{"compound": "gas-phase ligand exchange between VOCl3 and BH3 to form VH(O)Cl2 and BH2Cl", "method": "transition-state theory with Eckart tunneling on CCSD(T)//ωB97X-D3(BJ)", "remark": "not checked against measurements; overstated, as the saddle lies below the reactants; its basis overbinds saddles with such heavy atoms, so the barrier is probably too low", "log₁₀ of the second-order rate constant (cm³ molecule⁻¹ s⁻¹) in the infinite-pressure limit at 100 °C": -12.8, "log₁₀ of the second-order rate constant (cm³ molecule⁻¹ s⁻¹) in the infinite-pressure limit at 200 °C": -12.7, "log₁₀ of the second-order rate constant (cm³ molecule⁻¹ s⁻¹) in the infinite-pressure limit at 300 °C": -12.9, "log₁₀ of the second-order rate constant (cm³ molecule⁻¹ s⁻¹) in the infinite-pressure limit at 400 °C": -12.9}
{"compound": "formation of NiO(CO)3 and N2 from Ni(CO)3 and N2O by gas-phase O-atom transfer", "method": "transition-state theory with Eckart tunneling on PW6B95-D3(BJ)//ωB97X-D3(BJ)", "remark": "the same calculation in ωB97M-V missed its lab check on rates; needs a change of spin, so may be far slower; a far lower saddle may exist; a path in another spin may be far faster", "log10 of the HPL rate coefficient (cm³ molecule⁻¹ s⁻¹) on the triplet PES at 100 °C": -39.5, "log10 of the HPL rate coefficient (cm³ molecule⁻¹ s⁻¹) on the triplet PES at 200 °C": -33.7, "log10 of the HPL rate coefficient (cm³ molecule⁻¹ s⁻¹) on the triplet PES at 300 °C": -29.9, "log10 of the HPL rate coefficient (cm³ molecule⁻¹ s⁻¹) on the triplet PES at 400 °C": -27.2}
{"compound": "gas-phase abstraction pathway from CuCl + CH3 to Cu + CH3Cl", "method": "transition-state theory with Eckart tunneling on CCSD(T)//ωB97X-D3(BJ)", "remark": "not checked against measurements; a large T1 diagnostic; the pair may be trapped as a complex; its basis overbinds saddles with such heavy atoms, so the barrier is probably too low", "log₁₀ of the second-order rate constant (cm³ molecule⁻¹ s⁻¹) in the infinite-pressure limit at 100 °C": -21.0, "log₁₀ of the second-order rate constant (cm³ molecule⁻¹ s⁻¹) in the infinite-pressure limit at 200 °C": -19.3, "log₁₀ of the second-order rate constant (cm³ molecule⁻¹ s⁻¹) in the infinite-pressure limit at 300 °C": -18.1, "log₁₀ of the second-order rate constant (cm³ molecule⁻¹ s⁻¹) in the infinite-pressure limit at 400 °C": -17.3}
{"compound": "gas-phase reaction Mo(CO)5 + SiF(OH)(OSiH3)2 → MoH(OSiF(OSiH3)2)(CO)5", "system": "second reactant: a molecular model of a silanol beside a fluoride; surface modeled: silica", "method": "transition-state theory with Eckart tunneling on PW6B95-D3(BJ)//ωB97X-D3(BJ)", "remark": "not checked against measurements", "log₁₀ of the second-order rate constant (cm³ molecule⁻¹ s⁻¹) in the infinite-pressure limit at 100 °C": -26.4, "log₁₀ of the second-order rate constant (cm³ molecule⁻¹ s⁻¹) in the infinite-pressure limit at 200 °C": -24.4, "log₁₀ of the second-order rate constant (cm³ molecule⁻¹ s⁻¹) in the infinite-pressure limit at 300 °C": -23.0, "log₁₀ of the second-order rate constant (cm³ molecule⁻¹ s⁻¹) in the infinite-pressure limit at 400 °C": -22.1}
{"compound": "the gas-phase reaction Si(CH3)3(OCH3) + B(OH)(OSiH3)2 → Si(CH3)3(OB(OSiH3)2) + CH3OH", "system": "second reactant: a molecular model of boron's hydroxyl; surface modeled: silica", "method": "transition-state theory with Eckart tunneling on ωB97M-V//ωB97X-D3(BJ)", "remark": "not checked against measurements", "log₁₀ of the second-order rate constant (cm³ molecule⁻¹ s⁻¹) in the infinite-pressure limit at 100 °C": -31.4, "log₁₀ of the second-order rate constant (cm³ molecule⁻¹ s⁻¹) in the infinite-pressure limit at 200 °C": -28.3, "log₁₀ of the second-order rate constant (cm³ molecule⁻¹ s⁻¹) in the infinite-pressure limit at 300 °C": -26.2, "log₁₀ of the second-order rate constant (cm³ molecule⁻¹ s⁻¹) in the infinite-pressure limit at 400 °C": -24.7}
{"compound": "addition WOCl4(g) + CH3OH(g) → W(CH3O)(OH)Cl4(g)", "method": "transition-state theory with Eckart tunneling on r2SCAN-D4//ωB97X-D3(BJ) (ωB97X-V for some structures)", "remark": "not checked against measurements; may be far slower at low pressure", "log₁₀ of the second-order rate constant (cm³ molecule⁻¹ s⁻¹) in the infinite-pressure limit at 100 °C": -20.1, "log₁₀ of the second-order rate constant (cm³ molecule⁻¹ s⁻¹) in the infinite-pressure limit at 200 °C": -19.0, "log₁₀ of the second-order rate constant (cm³ molecule⁻¹ s⁻¹) in the infinite-pressure limit at 300 °C": -18.2, "log₁₀ of the second-order rate constant (cm³ molecule⁻¹ s⁻¹) in the infinite-pressure limit at 400 °C": -17.6}
{"compound": "the gas-phase reaction Ru(EtCp)(dmpd) + C6H5OH → Ru(OC6H5)(EtCp) + Hdmpd", "system": "second reactant: a molecular model of a phenolic hydroxyl; surface modeled: an oxidised carbon mask, or a resist; Hdmpd: 2,4-dimethyl-1,3-pentadiene, dmpd: 2,4-dimethylpentadienyl", "method": "transition-state theory with Eckart tunneling on PW6B95-D3(BJ)//ωB97X-D3(BJ)", "remark": "not checked against measurements; part of the path wasn't followed, so the barrier may be higher", "log₁₀ of the second-order rate constant (cm³ molecule⁻¹ s⁻¹) in the infinite-pressure limit at 100 °C": -26.7, "log₁₀ of the second-order rate constant (cm³ molecule⁻¹ s⁻¹) in the infinite-pressure limit at 200 °C": -24.2, "log₁₀ of the second-order rate constant (cm³ molecule⁻¹ s⁻¹) in the infinite-pressure limit at 300 °C": -22.8, "log₁₀ of the second-order rate constant (cm³ molecule⁻¹ s⁻¹) in the infinite-pressure limit at 400 °C": -21.8}
{"compound": "homogeneous gas reaction Ga(C2H5)3 + OH → Ga(C2H4)(C2H5)2 + H2O (abstraction route)", "method": "transition-state theory with Eckart tunneling on ωB97M-V//ωB97X-D3(BJ)", "remark": "in ωB97M-V at 300 °C it's limited by collisions, so only an upper bound; overstated, as the saddle lies below the reactants", "log₁₀ of the second-order rate constant (cm³ molecule⁻¹ s⁻¹) in the infinite-pressure limit at 100 °C": -9.2, "log₁₀ of the second-order rate constant (cm³ molecule⁻¹ s⁻¹) in the infinite-pressure limit at 200 °C": -9.2, "log₁₀ of the second-order rate constant (cm³ molecule⁻¹ s⁻¹) in the infinite-pressure limit at 300 °C": -9.2, "log₁₀ of the second-order rate constant (cm³ molecule⁻¹ s⁻¹) in the infinite-pressure limit at 400 °C": -9.1}
{"compound": "the gas-phase ligand exchange CuCl + SiH2I2 → CuI + SiH2ClI", "method": "transition-state theory with Eckart tunneling on r2SCAN-D4//ωB97X-D3(BJ)", "remark": "not checked against measurements; overstated, as the saddle lies below the reactants", "log₁₀ of the second-order rate constant (cm³ molecule⁻¹ s⁻¹) in the infinite-pressure limit at 100 °C": -9.6, "log₁₀ of the second-order rate constant (cm³ molecule⁻¹ s⁻¹) in the infinite-pressure limit at 200 °C": -9.5, "log₁₀ of the second-order rate constant (cm³ molecule⁻¹ s⁻¹) in the infinite-pressure limit at 300 °C": -9.5, "log₁₀ of the second-order rate constant (cm³ molecule⁻¹ s⁻¹) in the infinite-pressure limit at 400 °C": -9.5}
{"compound": "gas-phase abstraction from IrF6 by atomic hydrogen to form IrF5 and HF", "method": "transition-state theory with Eckart tunneling on ωB97M-V//ωB97X-D3(BJ)", "remark": "not checked against measurements; spin-contaminated; part of the path wasn't followed, so the barrier may be higher; strong spin-orbit coupling is left out", "log₁₀ of the second-order rate constant (cm³ molecule⁻¹ s⁻¹) in the infinite-pressure limit at 100 °C": -10.7, "log₁₀ of the second-order rate constant (cm³ molecule⁻¹ s⁻¹) in the infinite-pressure limit at 200 °C": -10.5, "log₁₀ of the second-order rate constant (cm³ molecule⁻¹ s⁻¹) in the infinite-pressure limit at 300 °C": -10.3, "log₁₀ of the second-order rate constant (cm³ molecule⁻¹ s⁻¹) in the infinite-pressure limit at 400 °C": -10.2}
{"compound": "the gas-phase protolysis HfCl4 + H2O2 → Hf(OOH)Cl3 + HCl", "method": "transition-state theory with Eckart tunneling on PW6B95-D3(BJ)//ωB97X-D3(BJ)", "remark": "the same calculation in ωB97M-V missed its lab check on rates", "log₁₀ of the second-order rate constant (cm³ molecule⁻¹ s⁻¹) in the infinite-pressure limit at 100 °C": -14.7, "log₁₀ of the second-order rate constant (cm³ molecule⁻¹ s⁻¹) in the infinite-pressure limit at 200 °C": -14.5, "log₁₀ of the second-order rate constant (cm³ molecule⁻¹ s⁻¹) in the infinite-pressure limit at 300 °C": -14.4, "log₁₀ of the second-order rate constant (cm³ molecule⁻¹ s⁻¹) in the infinite-pressure limit at 400 °C": -14.3}